Calculated properties

| Compound | Symmetry | Case | measured | Theory | Remark | Result |
|---|---|---|---|---|---|---|
| NaCl-type iron mononitride | - | - | - | WC | not the ground state | electronic density of states near the Fermi level (within about 0.2 eV) 1.227 states/eV per atom; mean Fermi velocity ⟨vF⟩ 2.748 10⁵ m/s; spin polarization near the Fermi level -52.57 %; largest on-site spin moment 1.543 Bohr magnetons |
| ordered NbAs0.25P0.75 | C2 | - | - | PBEsol | doubtful | electronic density of states near the Fermi level (within about 0.2 eV) 0.115 states/eV per atom |
| Li4NiPdAs4 | C2/m | +1% biaxial strain in the (001) plane, other dimensions held | - | PBEsol | - | electronic density of states near the Fermi level (within about 0.2 eV) 0.198 states/eV per atom; energy relative to the unstrained structure 1.182 meV atom⁻¹; ⟨σ∥⟩ (tension positive) 1.226 GPa |
| Co3Pt2Cu3 | P-4m2 | - | - | TPSS | - | electronic density of states near the Fermi level (within about 0.2 eV) 1.039 states/eV per atom; spin polarization near the Fermi level -65.91 %; largest on-site spin moment 1.820 Bohr magnetons |
| Co2AuIn2 | P3m1 | - | - | PBEsol | - | electronic density of states near the Fermi level (within about 0.2 eV) 1.309 states/eV per atom; spin polarization near the Fermi level -62.58 %; largest on-site spin moment 1.060 Bohr magnetons |
| CuIn | P-6m2 | - | - | PBE | - | electronic density of states near the Fermi level (within about 0.2 eV) 0.328 states/eV per atom |
| Co2C | Pnnm | +3.6% biaxial strain in the (001) plane | - | PBEsol | - | electronic density of states near the Fermi level (within about 0.2 eV) 1.070 states/eV per atom |
| WC-type niobium nitride | - | +1% biaxial strain in the (0001) plane | - | LDA+SOC | - | electronic density of states near the Fermi level (within about 0.2 eV) 0.129 states/eV per atom |
| PtCu2Al3 | P4/mmm | - | - | PBEsol | - | electronic density of states near the Fermi level (within about 0.2 eV) 0.265 states/eV per atom |
| ordered W0.4Mo0.6 | C2/m | +2% uniaxial strain along [001] | - | optB86b-vdW | - | electronic density of states near the Fermi level (within about 0.2 eV) 0.577 states/eV per atom |
| ZrW2MoN4 | P2/m | - | - | r²SCAN | - | electronic density of states near the Fermi level (within about 0.2 eV) 0.400 states/eV per atom |
| ordered CuSn0.5Si0.5O2 | Cm | - | - | rev-vdW-DF2 | - | electronic density of states near the Fermi level (within about 0.2 eV) 0.451 states/eV per atom |
| CoFe | Imma | +1.6% biaxial strain in the (001) plane | unstrained CoFe (CuZn type, Pm-3m): ordered moment 3 μB (for Fe, ordered state) | PBEsol | - | electronic density of states near the Fermi level (within about 0.2 eV) 0.726 states/eV per atom; mean Fermi velocity ⟨vF⟩ 3.688 10⁵ m/s; spin polarization near the Fermi level -59.52 %; largest on-site spin moment 2.620 Bohr magnetons; energy relative to the unstrained structure 7.133 meV atom⁻¹; ⟨σ∥⟩ (tension positive) 6.448 GPa |
| Mo2Co | Fm-3m | at 1.5 GPa | - | LDA (VWN) | - | electronic density of states near the Fermi level (within about 0.2 eV) 1.239 states/eV per atom; mean Fermi velocity ⟨vF⟩ 3.472 10⁵ m/s |
| Ga (gallium) | I-43d | +0.8% uniaxial strain along [111] | - | r²SCAN | - | electronic density of states near the Fermi level (within about 0.2 eV) 0.375 states/eV per atom; energy relative to the unstrained structure -0.192 meV atom⁻¹; applied uniaxial stress (σ > 0 for tension) 0.317 GPa |
| Hf2HF | P-4m2 | at 6 GPa | - | r²SCAN | - | electronic density of states near the Fermi level (within about 0.2 eV) 0.459 states/eV per atom; mean Fermi velocity ⟨vF⟩ 3.501 10⁵ m/s |